compound & space group & system & theory & remark & substitution energy [eV] \\
\hline
MgScGaSnN4 & Pm & C substituting for N (next to 1 Ga, 2 Mg and 1 Sn), under +3.6% of biaxial strain in the (100) plane (on the ordered crystal's own axes), 1 in 16 & DFT-r2SCAN & doubtful: it includes the strain energy of another functional's geometry & 3.51 \\
KNaTa$_2$O$_6$ & P4/mmm & nitrogen replacing oxygen (4-fold site), 1 in 24 & DFT-PBEsol & - & 5.24 \\
Sn$_2$Si$_3$Ge$_5$ & Cm & arsenic replacing germanium (site 2 of 5), 1 in 15 & DFT-PBEsol & doubtful & 0.42 \\
Ta$_3$CN$_2$ & R32 & bismuth replacing tantalum, 1 in 12 & DFT-PBEsol & - & 5.98 \\
Sn$_3$Ge$_5$ & R3 & aluminum replacing germanium (next to 4 Ge), 1 in 20 & DFT-PBE & - & 0.00 \\
Ba$_2$CaIrO$_6$ & Fm$\bar{3}$m & palladium replacing iridium, 1 in 4 & PET-OMat-S (machine-learned potential) & not the ground state & 2.41 \\
3R-GaSe & - & arsenic replacing selenium (site 1 of 2), under -1% of biaxial strain in the (0001) plane, 1 in 14 & DFT (LDA) & doubtful: it includes the strain energy of another functional's geometry & 1.35 \\
TlAlPAs & R3m & titanium replacing thallium (next to 1 As and 3 P), 1 in 8 & DFT-r2SCAN & doubtful: it includes the strain energy of another functional's geometry & -1.33 \\
Ti$_3$CN$_2$ & P$\bar{3}$m1 & oxygen replacing nitrogen, 1 in 8 & DFT-r2SCAN & doubtful: it includes the strain energy of another functional's geometry & -1.69 \\
beta-Si3N4 & P63/m & S substituting for N (site 2 of 2), 1 in 16 & DFT-PBE & - & 5.45 \\
ScGa$_2$AlN$_4$ & P$\bar{4}$2m & lead replacing gallium, 1 in 8 & DFT-PBE & doubtful: it includes the strain energy of another functional's geometry & 3.35 \\
SnPtS$_2$Se$_2$ & Pm & indium replacing tin, 1 in 4 & optB88-vdW & doubtful: it includes the strain energy of another functional's geometry & 0.27 \\
Al$_3$PSb$_2$ & Cm & germanium replacing phosphorus, 1 in 5 & revPBE+D3(BJ) & doubtful & 1.68 \\
NaMg$_4$Sc & F$\bar{4}$3m & hafnium replacing scandium, 1 in 4 & DFT-PBEsol & - & 1.26 \\
Al$_4$SeS$_3$ & P3m1 & phosphorus replacing selenium, 1 in 4 & PBE+D3(BJ) & - & 1.94 \\
Ge$_3$Si$_3$N$_8$ & R3 & carbon replacing nitrogen (next to 3 Si), 1 in 16 & DFT-PBEsol & - & 2.93 \\
RbCu$_4$S$_3$ & P4/mmm & tellurium replacing sulfur (8-fold site), 1 in 12 & DFT-r2SCAN & doubtful: it includes the strain energy of another functional's geometry & 0.62 \\
LiC$_6$ & Cmmm & zinc replacing lithium, 1 in 4 & SevenNet-0 (machine-learned potential) & - & 2.45 \\
NiCo2S4 & I41/amd & Si substituting for Co, 1 in 8 & DFT-r2SCAN & - & -0.27 \\
InGaSe$_2$ & - & lead replacing indium in a sheet, 1 in 9 & r2SCAN+rVV10 & doubtful: it includes the strain energy of another functional's geometry & 1.63 \\
LaRu$_2$P$_2$ & I4/mmm & barium replacing lanthanum, 1 in 5 & PET-OMAD-S (machine-learned potential) & - & 0.92 \\
Al$_5$P$_3$As$_2$ & R3m & tin replacing arsenic (site 1 of 2), 1 in 6 & MACE-MPA-0 (machine-learned potential) & - & 1.94 \\
WMoSe$_3$Te & P3m1 & phosphorus replacing tellurium, 1 in 4 & PET-OMat-S+D3(BJ) (machine-learned potential) & - & 0.05 \\
InGaSeTe & R3m & I substituting for Se, under +1% of biaxial strain in the (0001) plane (on the ordered crystal's own axes), 1 in 7 & SevenNet-0+D3(BJ) (machine-learned potential) & - & -0.18 \\
cubic BaSnO3 & Pm-3m & In substituting for Ba, 1 in 8 & DFT-PBEsol & - & 5.38 \\
Al$_6$As$_4$PSb & Cm & tin replacing aluminum (site 5 of 6), 1 in 12 & r2SCAN+D3(BJ) & doubtful: it includes the strain energy of another functional's geometry & 1.80 \\
Pb4S3Se & P4/mmm & P substituting for S (site 1 of 2), 1 in 12 & DFT-PBEsol & - & 1.73 \\
GaAl2Sb3 & Imm2 & Se substituting for Sb (next to 2 Al and 2 Ga), 1 in 15 & PET-MAD-S 1.6 (machine-learned potential) & - & -0.50 \\
TiNbAlC & P$\bar{6}$m2 & mercury replacing aluminum (next to 6 Al and 6 Ti), 1 in 8 & DFT-PBEsol & - & 0.36 \\
CuZnO$_2$ & P3m1 & nitrogen replacing oxygen (site 3 of 6), 1 in 18 & DFT-PBEsol & - & 3.74 \\
HfZrSi2O8 & I-4m2 & Ti substituting for Si (site 1 of 2), 1 in 6 & SevenNet-0 (machine-learned potential) & - & 0.13 \\
InGaAlSb$_3$ & Pmm2 & silicon replacing antimony (site 4 of 6), 1 in 12 & DFT-PBEsol & - & 1.01 \\